{"compound": "aminated monoclinic HfO2(001), with 3.8 bridging NH2 and 3.8 bridging OH per nm², then modified (added HCl: 0.9 per nm²)", "system": "recoil ejection of Cl from the surface, PKA: Cl with 1 Cl–Hf bond to the surface, depth from topmost atom: 0.25 Å, direction: outward normal, cell: 1.06 nm², temperature: 0 K", "method": "r²SCAN molecular dynamics", "remark": "not checked against measurements; it probably comes clear as an ion, and the cost of making it neutral is counted", "estimated residual outward kinetic energy of Cl after escape, for a recoil energy of 6.103 eV [eV]": 0.06}